[ωB97X-D3(BJ)] the gas-phase abstraction Ir(EtCp)(chd) + H → Ir(cyclo[C(CHCH3)CHCHCHCH])(chd) + H2, chd: 1,3-cyclohexadiene: Hirshfeld charge on the Ir in the first product = 0.16 e, H-H distance (new bond in the second product) = 0.76 Å, H-H Mayer bond order (new bond in the second product) = 1.00
[DFT-r2SCAN] Nb (space group Im-3m), in shear on (123) along [-1-11], other stresses relaxed: strain normal to the plane (at 1.4% shear strain) = -0.7 %
[DFT-r2SCAN] α-quartz germanium oxide (space group P3121), vacant oxygen site, charge state 0 (remark: such values missed their lab check): initial-state O 1s binding-energy shift from the perfect crystal (one atom 2.8 Å from the defect's centre, the higher in value of 2 sorts there) = -0.05 eV, initial-state O 1s binding-energy shift from the perfect crystal (one atom 2.9 Å from the defect's centre) = -0.21 eV, initial-state O 1s binding-energy shift from the perfect crystal (one atom 3.0 Å from the defect's centre) = 0.13 eV, initial-state O 1s binding-energy shift from the perfect crystal (mean over 2 atoms 3.2 Å from the defect's centre) = 0.03 eV, initial-state Ge 2p binding-energy shift from the perfect crystal (one atom 3.3 Å from the defect's centre) = 0.00 eV, initial-state O 1s binding-energy shift from the perfect crystal (one atom 3.5 Å from the defect's centre) = 0.09 eV
[DFT-HSE06] zinc blende Si0.5Ge0.5 (space group F-43m), vacant silicon site next to a carbon substitutional on silicon, an ordered alloy, charge +1, spin 1/2, about Cs symmetry, nucleus: Ge with 3 Si at 2.40 to 2.43 Å, 4.16 Å from the atom with the most spin (remark: sensitive to the k-mesh; the isotropic part lacks core polarization): isotropic ⁷³Ge hyperfine coupling a = -72.9 MHz, axial ⁷³Ge hyperfine coupling b (A∥ = a + 2b) = -9.41 MHz
[ωB97M-V//r2SCAN+rVV10] amorphous InGaZnO4 with 6.9 OH groups per square nanometer, reaction O-H* + Si2Cl6 → O-Si(SiCl3)Cl2* + HCl (first ligand exchange; SiCl3 = trichlorosilyl), 1.16 nm² supercell (remark: r2SCAN+rVV10 missed its lab check on barriers; a barrierless path may exist; one patch of a glass that a learned potential made): transition-state energy (relative to the separated reactants) = -0.97 eV, reverse barrier (from the adsorbed products) = 0.39 eV
[ωB97M-V//r2SCAN+rVV10 with a CCSD(T) cluster correction] a-SiO2 with 4.1 F/nm², ligand transfer F* + Hacac → acac* + HF, which hands acac to a top Si atom (originally bonded to 3 O and 1 F), 1.45 nm² supercell (remark: not checked against measurements; one patch of a glass that a learned potential made): adsorption energy before reaction (negative if bound) = -0.69 eV, reaction energy (from the separated reactants to the separated products) = 0.39 eV, reaction energy (from the separated reactants to the adsorbed products, before desorption) = 0.18 eV, desorption energy of the gaseous product = 0.21 eV
[rev-vdW-DF2] CH2C(CH)CH2 adsorbed on Ru/Si-terminated CsCl-type RuSi(110) (remark: this method missed its lab check): formation energy (against CH4(g) and H2(g)) = 4.25 eV
[r2SCAN-D4//ωB97X-D3(BJ)] gas-phase dissociative ionization e⁻ + AsMe2 → AsMe⁺ + CH3 + 2 e⁻ (remark: not checked against measurements): thermochemical threshold energy at 0 K = 11.10 eV
[RPBE on r2SCAN+rVV10 geometries] one Ru atom on suspended single-layer 1H-WSe2 with one O substituting for Se on the upper side (remark: not checked against measurements; a trap on the path costs more to leave; assumes that the spin changes freely): barrier to pass through the sheet from where it lands (from above) = 1.50 eV, barrier to pass through the sheet from where it lands (from below) = 1.80 eV
[PBE0-D3(BJ)//ωB97X-D3(BJ)] gas-phase bond fission of AsH2(NCO) yielding AsH(NCO) + H (remark: not checked against measurements): bond dissociation energy at 0 K = 2.82 eV
[RPBE + Boltzmann transport with electron-phonon scattering] AlB2-type tantalum diboride (space group P6/mmm) (remark: the same calculation in r2SCAN missed its lab check): phonon-limited resistivity at 295 K (along a) = 11.8 μΩ cm, phonon-limited resistivity at 295 K (along c) = 11.7 μΩ cm, phonon-limited resistivity at 295 K (from the conductivity's mean over directions) = 11.8 μΩ cm, electron mean free path at 295 K, as ρλ over the phonon-limited resistivity = 4.98 nm
[DLPNO-CCSD(T)/CBS//B3LYP-D4 plus ωB97M-V/SMD solvation] the aqueous cleavage of the Si-Cl bond of SiCl(OH)2-Cl by water (helped by HF), 3 further explicit waters, etchant at 1 mol/L, associative path (remark: this method missed its lab check): Gibbs energy barrier at 25 °C (largest rise from the reactants or any minimum reached first) = 50.0 kJ/mol, log10 of the Eyring rate per bond in s⁻¹ (25 °C, 1 mol/L of etchant) = 4.0
[r2SCAN + T-matrix and Boltzmann transport] zinc-blende GaP (space group F-43m), interstitial H, charge +1, no free-carrier scattering, 1e20 defects/cm³ (remark: this method missed its lab check on dopants that give free carriers; the defect's scattering is probably a little low; rough, as an atom is too loosely held to be harmonic): mean phonon-defect scattering rate from the force-constant change alone (0.5 THz) = 0.049 ns⁻¹, mean phonon-defect scattering rate from the force-constant change alone (1 THz) = 1.1 ns⁻¹, mean phonon-defect scattering rate from the force-constant change alone (1.5 THz) = 13 ns⁻¹, mean phonon-defect scattering rate from the force-constant change alone (2 THz) = 130 ns⁻¹, mean phonon-defect scattering rate from the force-constant change alone (3 THz) = 47 ns⁻¹
[DFT-r2SCAN] Si (space group Fd-3m), under a constant hydrostatic tension of 2 GPa, in shear on (111) along [11-2], other stresses relaxed, stress and strain counted from the hydrostatic state: true shear stress (at 1.4% shear strain) = 0.83 GPa, true shear stress (at 3.5% shear strain) = 2.01 GPa, true shear stress (at 7% shear strain) = 3.84 GPa, true shear stress (at 10.5% shear strain) = 5.41 GPa, true shear stress (at 14% shear strain) = 6.66 GPa, true shear stress (at 17.5% shear strain) = 7.57 GPa
[r2SCAN+rVV10//rev-vdW-DF2] surface-bound BH on the (111) facet of nickel, supercell area of 0.85 nm² (remark: not checked against measurements): mean formation energy per adsorbate (18.9 per nm², against BH3(g) and H2(g)) = -1.40 eV, mean formation energy per adsorbate (21.2 per nm², against BH3(g) and H2(g)) = -1.28 eV
[r2SCAN+rVV10] RuAl(110) with 4.0 Br per nm² on its terrace, etch step *AlBr2 + *Br → AlBr3(g) (the Al is an adatom, and takes Br from the terrace), 1.00 nm² supercell (remark: r2SCAN+rVV10's magnetism here may be an artefact): Al-Br distance at the transition state (a bond that the reaction forms) = 2.74 Å, Ru-Br distance at the transition state (a bond that the reaction breaks, shorter of two) = 2.69 Å, Ru-Br distance at the transition state (a bond that the reaction breaks, longer of two) = 2.70 Å, lower bound on the transition state's imaginary frequency = 47 cm-1
[RPBE on rescaled r2SCAN geometries] Al3Sc (scandium trialuminide) (space group Pm-3m), unsupported 1.02-nm-thick nanosheet with (100) faces, made, 5 atomic planes, top and bottom surfaces terminated by aluminum: density of states at the Fermi level = 0.350 states/(eV atom)
[DFT-PBEsol] 4H-SiC(0001) with 1 ML of H atop the surface Si atoms, band of the umbrella of CH3 bonded to Si (3 modes per cell) at the reacting site after the step Si-H* + SiMe3(NMe2) → Si-SiMe3* + HNMe2, 1.0 nm² surface cell (remark: not checked against measurements; the product may have lower forms; rough, from few k-points): infrared intensity (per cell, summed over both in-plane directions) = 18 km/mol
[optB88-vdW//r2SCAN+rVV10] clean ruthenium (0001) surface, reaction Ru(dmpd)2 → C14H21Ru* + H* (by C-H scission; Ru(dmpd)2 = bis(2,4-dimethylpentadienyl)ruthenium) at a full inhibitor layer of acetic acid (bound by AcOH → C2H3O2* + ½ H2; 7.6 per nm²), surface cell area 1.57 nm² (remark: not checked against measurements; from a constrained structure, not a true saddle; the inhibitors move aside, over an unknown barrier): transition-state energy (relative to the separated reactants) = 4.10 eV, activation barrier (from the adsorbed state) = 4.76 eV, shift of the transition-state energy by the inhibitor (inhibited less uninhibited surface, each at its best site) = 6.70 eV
[DFT-HSE06] β-trisilicon tetranitride, carbon substitutional on nitrogen next to a carbon substitutional on nitrogen, charge -1, spin 1/2, on the N site with 3 Si at a mean 1.73 Å and the N site with 3 Si at a mean 1.73 Å, about C3h symmetry, nucleus: Si with 4 N at 1.73 to 1.74 Å, 4.35 Å from the atom with the most spin, mean of 6 alike (remark: this charge is never the stable one; the isotropic part lacks core polarization): principal ²⁹Si hyperfine value (smallest in size) = -0.85 MHz, principal ²⁹Si hyperfine value (middle in size) = -0.98 MHz, principal ²⁹Si hyperfine value (largest in size) = -1.42 MHz
[RPBE on rescaled PBEsol geometries] Co (cobalt metal) (space group P63/mmc), (0001) cleavage with C occupying interstitial sites on the fracture plane, C coverage 4.78 atoms nm⁻² or 1 per 4 primitive 1×1 cells, no net cell charge, cleavage through a 1.98 Å interlayer gap (remark: not checked against measurements): change in the rigid work of separation per C atom (from the pure crystal's) = 0.42 eV, peak traction (in rigid separation, estimated at PBEsol's peak opening) = 34.4 GPa, relative change in the peak traction (from the pure crystal's, estimated at PBEsol's peak opening) = 18.9 %
[r2SCAN with half a core hole] a-In-Zn-O (cation ratio In:Zn = 1:1), O atom (neighbours Zn at 1.95 Å (which has 4 O), Zn at 2.04 Å (4 O), In at 2.21 Å (5 O), In at 2.23 Å (6 O)), quenched sample no. 3, free of defects, convolved with a 1 eV broadening function, energies calibrated on the observed peak of ZnO (remark: such values missed their lab check; a learned potential made the glass): onset of the O K-edge absorption (where the cross-section reaches 0.25 Mb) = 531.65 eV, centroid of the O K-edge absorption (over 528 to 548 eV) = 538.57 eV, peak energy of the O K-edge absorption (1st of 3 peaks) = 533.7 eV, peak energy of the O K-edge absorption (2nd of 3 peaks) = 537.3 eV, peak energy of the O K-edge absorption (3rd of 3 peaks) = 546.1 eV
[one-shot HSE06 on r2SCAN+rVV10 orbitals and geometries] a free-standing (011) film of 8 cation layers cut from polar orthorhombic (Pca21) Hf0.5Zr0.5O2, polar axis c, Hf and Zr in alternate planes, at -3% biaxial strain, bare, faces named by its polarization as cut (remark: not checked against measurements; the film left that phase as it relaxed, and what it became depends on the search): excess energy per surface area (mean of both faces, relative to the equally strained crystal) = 1.133 J/m², energy relative to the bulk monoclinic (P21/c) phase without strain = 452.8 meV per cation
[RPBE//rev-vdW-DF2] the reaction Cu(CF3C(O)CC(CF3)O)(cod)* → Cu(cod)* + CF3C(O)CC(CF3)O* on Al-terminated θ-CuAl2(001), cod: 1,5-cyclooctadiene (remark: this method puts whole depositions too far uphill): reaction energy (each species adsorbed separately) = -1.07 eV